- aqueous cleavage of the Si-C bond of Si(OH)3-C≡CH (a cluster model of a low-k film, as made or after a plasma) by HF, 3 added explicit waters, c(etchant) = 1 mol/L, along the associative path: ωB97M-V/C-PCM//B3LYP-D4 (remark: this method missed its lab check; the change with temperature is unreliable) log10 of the reaction rate per bond in 1/s from the Eyring equation at 80 °C with 1 M etchant -2.7
- single gas-phase pair of neutral He and B atoms, zero of energy at infinitely separated atoms, lowest electronic state obtained: scalar-relativistic Hartree-Fock (remark: not checked against measurements) pair potential V(r) at r = 0.05 Å 2223.8 eV, pair potential V(r) at r = 0.07 Å 1446.1 eV, pair potential V(r) at r = 0.1 Å 892.8 eV, pair potential V(r) at r = 0.125 Å 651.3 eV, pair potential V(r) at r = 0.15 Å 498.9 eV, pair potential V(r) at r = 0.2 Å 319.5 eV
- amorphous phase of In-Ga-Zn-O with 2:1:2 cation stoichiometry, In atom (neighbours O at 2.11, 2.11, 2.19, 2.21, 2.23 and 2.59 Å; nearest metal Zn at 2.94 Å; 4.19 Å from the defect) at an O vacancy (charge +1; the missing O was bonded to 2 In and 1 Ga; nearest metals In at 1.7 Å, In at 2.1 Å, Ga at 2.1 Å, Ga at 3.2 Å and Zn at 3.4 Å): HSE06 on r2SCAN geometries (remark: a learned potential made the glass; it may ionize in a larger cell; this form is never the stable one in HSE06) spin-up minus spin-down s-electron count in the atomic PAW sphere 0.001 electrons, p-electron spin moment of the atom within its PAW sphere 0.000 electrons, on-site d spin population (PAW sphere) 0.000 electrons
- dimerized Si(100) (2×1) with a monolayer of H, one on each dimer atom, N atom (in C4H12NSi; bonded to 2 C and Si) of the adsorbed product of the step Si-H* + SiH2(NEt2)2 → Si-SiH2(NEt2)* + HNEt2, surface coverage 0.85 nm⁻²: r2SCAN ΔSCF on r2SCAN+rVV10 geometries (remark: its lab check passed, but had no case like this; the product may have lower forms) nitrogen 1s ionisation energy referred to the adsorbate-free surface's vacuum level after calibration against a single measured line 402.80 eV
- gas-phase reaction BH2(OEt) → BH + EtOH: CCSD(T)//PBE0-D3(BJ) (remark: not checked against measurements) ΔH_rxn at 298 K 482.1 kJ/mol
- Al₀.₈₃Sc₀.₁₇N (wurtzite), Ga content 16.7% of cation sites, zero stress, one Al₃₂Sc₈Ga₈N₄₈ special quasirandom structure (SQS), single-domain: r2SCAN (remark: not checked against measurements) piezoelectric stress constant e33 1.70 C/m2, piezoelectric stress constant e31 -0.62 C/m2, piezoelectric stress constant e15 -0.28 C/m2, e31,f -1.30 C/m2
- substitutional defect Al_W in an unsupported 2H-WS₂ sheet one monolayer thick: HSE06 (remark: not checked against measurements) neutral formation energy relative to fcc Al and bcc W 3.28 eV
- aqueous-phase attack of the HF₂⁻ ion that cleaves the Si–N bond of Si(NH₂)₃-NHSiF₃ (a cluster representing silicon nitride), 3 added explicit waters, c(etchant) = 1 mol/L, along the associative path: LC-ωPBE-D3(BJ)/SMD//B3LYP-D4 (remark: this method missed its lab check; probably overstates the barrier, as another protonated group would leave first; ωB97M-V's Si-N barriers are far below those from measured etch rates) maximum Gibbs energy rise from the reactants or any minimum to a later transition state at 25 °C 75.5 kJ/mol, log10 of the reaction rate per bond in 1/s from the Eyring equation at 25 °C with 1 M etchant -0.4
- bare (100) face of W, one impact of a neutral 15 eV He atom, perpendicular impact on a slab at 0 K, lateral offsets of 1.29 and 1.64 Å from two uppermost W atoms, depth positive below the highest host atom and negative above: r2SCAN molecular dynamics (remark: one trajectory, not a mean) increase in potential energy at t = 100.8 fs 2.17 eV
- aqueous species Cr(HO₂)(OH)(H₂O)₄⁺, octahedral, quartet, ligand bound by 1 O, protonated at O; ligand, in any protonation state: peroxide: B3LYP-D4/C-PCM with no outer waters highest vibrational wavenumber in the harmonic approximation 3812 cm^-1
- beta-silicon nitride (P6₃/m), sulfur substitutional on nitrogen, on N bonded to 3 Si at 1.73 Å on average, magnetization 1 μB per cell at charge 0 and 0 μB per cell at charge -1: DD-r2SCAN (remark: one charge is never the lowest (negative U)) generalised configuration coordinate offset ΔQ between the 0 and -1 charge states 2.19 amu^½ Å, peak atomic displacement for the 0/-1 charge-state pair 0.38 Å
- TiC (Fm-3m), interstitial Co: RPBE on r2SCAN geometries (remark: not checked against measurements) E_sol(Co) vs. bulk Co 5.42 eV